Calculated properties

| Formula | Symmetry | System | Method | Result | expt. |
|---|---|---|---|---|---|
| tetragonal Eu1 Ge1 H2 O4 | I-42d, tetragonal | - | r2SCAN | E_f -1.93 eV/atom | - |
| hexagonal Cu1 Ga1 Ti1 | P63/mmc, hexagonal | - | r2SCAN | G 82 GPa; Young's modulus of elasticity 206 GPa | - |
| triclinic Al2 Be3 Eu1 O7 | P1, triclinic | - | r2SCAN | maximum local magnetic moment 6.81 μB; net magnetization 0.68 T; energy of the lowest non-ferromagnetic order relative to the ferromagnetic state 1 meV per magnetic atom | - |
| monoclinic As1 Cu1 O5 Rh1 | C2/c, monoclinic | - | r2SCAN | energy of the lowest non-ferromagnetic order relative to the ferromagnetic state -8 meV per magnetic atom | - |
| monoclinic Cr1 Li4 N4 Ni1 | P2/c, monoclinic | - | r2SCAN | density 3.11 g/cm3; energy above the lowest-energy combination of other phases 209 meV atom⁻¹; cohesive energy E_c 3.79 eV/atom | - |
| LiOsBr2F4 | I4/m | - | r2SCAN | density 4.53 g/cm3; cohesive energy E_c 3.75 eV/atom | - |
| TlBiO2 | P21/m | - | DD-RSH-CAM with spin-orbit coupling | calculated VBM–CBM gap 2.21 eV | - |
| monoclinic Ba2 Co1 Ni1 O5 | C2, monoclinic | - | r2SCAN | net magnetization 0.00 μB per atom | - |
| monoclinic Ca1 Co3 O14 P4 | P21/c, monoclinic | - | r2SCAN+U | V/N 11.3 Å^3/atom | - |
| epsilon-VO(PO4) | Cc, monoclinic | - | r2SCAN+U | E_f -2.40 eV/atom | VO(PO4) (phase not stated): formation enthalpy -1658.5 kJ/mol (298 K) |
| orthorhombic B4 Mg1 Ni2 Ti3 | Pmmm, orthorhombic | - | r2SCAN | V/N 10.6 Å^3/atom | - |
| NaBa2O(BO3) | C2/c | - | G0W0 from r2SCAN, before the exciton | one-shot GW bandgap before subtracting the exciton binding energy 4.88 eV | - |
| ScInF6 | Fm-3m | - | an optimally tuned hybrid with spin-orbit coupling | calculated VBM–CBM gap 11.81 eV | - |
| orthorhombic Cs1 O3 Rb5 | Amm2, orthorhombic | - | r2SCAN | net magnetization 0.00 μB per atom | - |
| Co2(AsO4)Cl | P21/m | - | r2SCAN+U | calculated lowest direct bandgap 3.40 eV | - |
| rhombohedral Cs1 O1 Rb1 | R-3m, rhombohedral | - | HSE06 | calculated lowest direct bandgap 2.22 eV; density 3.94 g/cm3; energy above the lowest-energy combination of other phases 6 meV atom⁻¹ | - |
| tetragonal Ca5 Ge1 | I4/mcm, tetragonal | - | PBE | net magnetization 0.00 μB per atom | - |
| orthorhombic Be2 Fe5 P1 | Fmmm, orthorhombic | - | r2SCAN | maximum local magnetic moment 2.61 μB; net magnetization 1.64 T; abs((N_↑ − N_↓)/(N_↑ + N_↓)) at E_F 32 %; energy of the lowest non-ferromagnetic order relative to the ferromagnetic state 38 meV per magnetic atom | - |
| monoclinic Bi3 K3 Mg2 Pb1 | P2/c, monoclinic | - | r2SCAN+rVV10 | G 7 GPa; Young's modulus of elasticity 19 GPa | - |
| monoclinic Cs1 F6 Lu1 Pb1 | C2/m, monoclinic | - | PBE | density 6.97 g/cm3; energy above the lowest-energy combination of other phases 58 meV atom⁻¹; cohesive energy E_c 4.80 eV/atom | - |
| monoclinic Cr1 Cs1 O4 Rb1 | C2/m, monoclinic | - | r2SCAN | net magnetization 0.00 μB per atom | - |
| tetragonal Al7 Cr1 Ni1 V1 | I4/mmm, tetragonal | without spin polarization | r2SCAN | V/N 13.7 Å^3/atom | - |
| tetragonal Al3 Co1 Ni4 Zn2 | P4/mmm, tetragonal | - | r2SCAN | E_f -0.48 eV/atom | - |
| trigonal B4 Nb1 S2 Ta2 | P3m1, trigonal | - | r2SCAN+rVV10 | E_f -0.94 eV/atom | - |